First-principles data

According to r2SCAN, Sr2Ta2O7 [Cmc21] (+1% biaxial strain in the (001) plane) (remark: doubtful) has a hole effective mass mh* harmonically averaged over directions of 1.877 m_e. At the PET-MAD-S 1.6 (machine-learned potential) level, tetragonal AuBa5Zn4 [P4/mmm, tetragonal] shows an atomic volume of 33.2 A^3/atom. According to PBEsol, AuCu2Al [P4/mmm] has an E_form of -0.25 eV atom⁻¹. According to MACE-MPA-0 (machine-learned potential), Nb2ZrGeO8 [I-42m] has a lowest ω_opt(Γ) (< 0 if imaginary) of 96.26 1/cm. According to r²SCAN+rVV10, tetragonal Al4Ca2Ge3Li [P-4m2, tetragonal] has an E_form of -0.29 eV atom⁻¹. According to SCAN, trigonal Br6CdNi2 [P-31m, trigonal] (remark: doubtful: it includes the strain energy of another functional's geometry) has an E_form of -0.96 eV atom⁻¹. At the HSE06 level, CuGa2Te4 [P-42m] shows a lowest ω_opt(Γ) (< 0 if imaginary) of 58.95 1/cm. According to vdW-DF-cx, orthorhombic Ge3SiSn4 [Pmm2, orthorhombic] has a theoretical energy gap of 0.00 eV. According to HSE06+D3, tetragonal XeF4 (xenon tetrafluoride) [I4/m, tetragonal] (under 4 GPa pressure) has an atomic volume of 14.0 A^3/atom. According to PET-OMat-S (machine-learned potential), tetragonal CuHf4Mn [P4/mmm, tetragonal] (-0.5% axial strain in the [100] direction) has an atomic volume of 18.2 A^3/atom. According to HSE06, monoclinic Co2NiPd [P21/m, monoclinic] has a theoretical energy gap of 0.00 eV. At the PBEsol level, antiperovskite Yb3AlC [Pm-3m] (remark: without LO-TO splitting) shows a highest Γ-point phonon frequency of 324 1/cm. According to LAK, tetragonal TaP (tantalum phosphide) [I41md, tetragonal] has an atomic volume of 16.1 A^3/atom. According to HSE06, trigonal Cu3In2 [P-3m1, trigonal] (remark: doubtful: it includes the strain energy of another functional's geometry) has an E_form of -0.03 eV atom⁻¹. According to HSE06, rhombohedral Ga5In2P6Sb [R3m, rhombohedral] (+0.75% equibiaxial strain in (0001)) has an atomic volume of 23.2 A^3/atom. At the MACE-MPA-0 (machine-learned potential) level, orthorhombic NbO8Ti2W [C222, orthorhombic] (remark: doubtful: it relaxed to a cell whose proportions differ from the given one's by over 8%) shows an atomic volume of 12.7 A^3/atom. According to optB86b-vdW, monoclinic CaO4 [C2/c, monoclinic] has an average DOS within approximately ±0.2 eV of the Fermi level of 0.866 states/eV per atom. At the HSE06+D3(BJ) level, monoclinic IrS4Sn [P2/m, monoclinic] (remark: without LO-TO splitting) shows a highest Γ-point phonon frequency of 384 1/cm. According to HSE06, cubic Al3Fe5 [Im-3m, cubic] has a theoretical energy gap of 0.00 eV. According to PBEsol, hexagonal Mn3Ni2Y [P6/mmm, hexagonal] (remark: not the ground state) has a net magnetization of 0.58 μB/atom. At the r²SCAN+D3(BJ) level, C7H5NO5 [P-1] (-0.8% biaxial strain in the (100) plane) shows a theoretical Eg (direct) of 2.731 eV. According to LDA, Fe2P-type GePt2 has an atomic volume of 14.9 A^3/atom. According to HSE06, monoclinic FeTe3 [P21/m, monoclinic] (cell parameters taken from TiTe3) has a theoretical energy gap of 0.00 eV. According to r2SCAN, tetragonal AgAl5Co4 [P4/mmm, tetragonal] has an atomic volume of 12.3 A^3/atom. According to TASK, cubic AlH6LiRb2 [Fm-3m, cubic] has an electron band mass of 0.48 m_e. According to r2SCAN, tetragonal In2Mg [I4/mmm, tetragonal] has an atomic volume of 23.9 A^3/atom. According to HSE06+D3(BJ), orthorhombic C2H6S2 [P212121, orthorhombic] (strained +3% in shear between [100] and [010]) has an electron band mass of 1.59 m_e. According to r2SCAN, trigonal Ag8Pd [P-3m1, trigonal] has an atomic volume of 17.0 A^3/atom. According to TM, trigonal In2Ni3 [P-3m1, trigonal] has an E_form of -0.02 eV atom⁻¹. At the HISS level, triclinic C20H16Br2 [P-1, triclinic] (-1.5% equibiaxial strain in (001)) shows a theoretical Eg (direct) of 4.660 eV. At the HSE06 level, BaPdBN [P4/nmm] shows a theoretical energy gap of 0.00 eV. According to PBEsol, tetragonal CsKNa2Te2 [P4mm, tetragonal] has an atomic volume of 36.9 A^3/atom.